{"formula": "ordered Sb2Se0.5Te2.5", "sg": "Cm", "case": "(010) surface, 4.2 Å thick", "xc": "PBE", "average nearest-neighbour interatomic distance [angstrom]": 2.743, "separation of the film's two opposite outermost atomic planes [angstrom]": 4.603, "minimum nearest-neighbour distance [angstrom]": 2.584}
{"formula": "LiCuHgI4", "sg": "P222", "xc": "PBE", "mean Li–neighbor distance (4 nearest neighbors) [angstrom]": 2.793}
{"formula": "ordered Sn0.5Ge0.5", "sg": "Imm2", "case": "In replacing Sn (site 1 of 5), doped with 10% indium", "xc": "SCAN", "remark": "doubtful", "near-Fermi-level density of states (DOS, window half-width ≈ 0.4 eV) [states/eV per atom]": 0.155}
{"formula": "PdAu", "case": "(001)-oriented slab, t_film ≈ 12 Å, surface ∥ parent {111}_cubic", "xc": "LDA", "remark": "doubtful", "near-Fermi-level density of states (DOS, window half-width ≈ 0.2 eV) [states/eV per atom]": 0.793}
{"formula": "HfSn2S4Se2", "case": "nanosheet", "xc": "PBE", "remark": "doubtful", "conduction band minimum below the vacuum level [eV]": 5.69}
{"formula": "ordered Ge0.5Sn0.5O2", "sg": "P2_1/c", "case": "(001) surface, 10.3 Å thick", "xc": "PBE", "valence band maximum below the vacuum level [eV]": 7.20}
{"formula": "Si2CGe", "sg": "R3m", "case": "(11-20) surface, 3.4 Å thick", "xc": "PBEsol", "conduction band minimum below the vacuum level [eV]": 4.27}
{"formula": "cubic strontium titanate", "case": "neutral interstitial O, 40-atom simulation cell, with respect to the elemental phases", "xc": "r2SCAN", "formation energy E_f [eV]": 4.02}
{"formula": "zinc-blende indium arsenide", "sg": "F-43m", "case": "neutral interstitial In, 32-atom supercell, In-rich conditions", "xc": "PET-OMat-S (machine-learned potential)", "formation energy E_f [eV]": 1.94}
{"formula": "ordered In0.5Ga0.5Se", "sg": "P3m1", "xc": "LDA", "atomic volume [Å³ per atom]": 25.4}
{"formula": "PtCoNi6", "sg": "P4/mmm", "xc": "BLYP", "near-Fermi-level density of states (DOS, window half-width ≈ 0.4 eV) [states/eV per atom]": 1.465, "spin polarization around the Fermi energy [%]": -60.19, "maximum local spin moment [μB]": 1.782}
{"formula": "AgCuS (silver copper sulfide)", "sg": "Cmcm", "case": "(100) surface, 7.8 Å thick", "xc": "PBEsol", "valence band maximum below the vacuum level [eV]": 5.55}